PET-OMat-S (machine-learned potential) run on Co3Si (Fm-3m) finished: lowest zone-center optical phonon frequency (negative if imaginary) = 212.0 cm^-1
CHGNet 0.3.0 (machine-learned potential) run on GeCu2O4 (Fddd) finished: lowest zone-center optical phonon frequency (negative if imaginary) = 86.91 cm^-1